crystal	system	functional	remark	result
O-site vacancy in 1:1 Ga:Zn amorphous oxide (cation atomic ratio)	simulation cell of 162 atoms, sample ID 3	HISS + transition-state theory with r2SCAN prefactors	a learned potential made the glass; not checked against measurements	E_a of defect diffusion in charge state +2, 100–400 °C 1.76 eV; log10 of the diffusion pre-exponential factor D_0 in cm²/s, charge state +2, 100 to 400 °C 0.5
dissociative ionization of gaseous HfH by electron impact to give Hf + H⁺ + 2 e⁻	-	CCSD(T)//ωB97X-D3(BJ)	not checked against measurements; an atom's spin-orbit lowering may be too small	0 K thermochemical limit for the reaction 16.40 eV
BH adsorbed on Rh(211)	slab cell with a surface area of 1.07 nm²	rev-vdW-DF2	the surface itself rearranges	average formation energy per adsorbate at a coverage of 23.4 nm⁻², relative to gas-phase BH3 and H2 -1.54 eV
silver substituted for silicon at the (110) twin boundary in MnP-structured NiSi	1 solute atom per 0.68 nm²	RPBE	not checked against measurements; the fracture surfaces are metastable	ΔW_sep per solute atom (Rice-Wang), as-cleaved solute site, negative for embrittlement -0.57 eV